DFT results

With r2SCAN on HSE06 geometries, we obtain for the Nb–Si complex (Nb_{Hf}–Si_{Hf}) in monoclinic HfO2 (charge -1, spin 1, about C1 symmetry, nucleus: O with 3 Hf at 2.11 to 2.24 Å and 1 Nb at 2.22 Å, 2.22 Å from the atom with the most spin) an e²qQ/h for ¹⁷O of -0.77 MHz and a Voronoi atomic spin population ρ of 0.067 electrons.
Calculations on the Ca–H complex (Ca_{Al}–H_{i}) in α-Al2O3 (R-3c, #167) (charge +2, spin 1, about C1 symmetry, nucleus: O with 4 Al at 1.87 to 2.19 Å and 1 O at 2.15 Å, with the most spin) with r2SCAN on HSE06 geometries yield an e²qQ/h for ¹⁷O of -8.03 MHz and a Voronoi atomic spin population ρ of 0.479 electrons.
With r2SCAN on HSE06 geometries, we obtain for the Hf–Y complex (Hf_{Zr}–Y_{Zr}) in m-ZrO2 (charge +1, spin 1, about C1 symmetry, nucleus: O with 2 Zr at 2.18 to 2.20 Å and 1 Y at 2.37 Å, with the most spin) an e²qQ/h for ¹⁷O of -12.6 MHz and a Voronoi atomic spin population ρ of 0.712 electrons.
With r2SCAN on HSE06 geometries, we obtain for the Ta–Y complex (Ta_{Hf}–Y_{Zr}) in HfZrO4 (Pc, #7) (polar orthorhombic phase, Hf and Zr in alternate (001) planes, charge -1, spin 1/2, about C1 symmetry, nucleus: O with 1 Ta at 2.09 Å, 2 Zr at 2.13 to 2.25 Å and 1 Hf at 2.28 Å, 2.09 Å from the atom with the most spin) an e²qQ/h for ¹⁷O of -1.60 MHz and a Voronoi atomic spin population ρ of 0.023 electrons.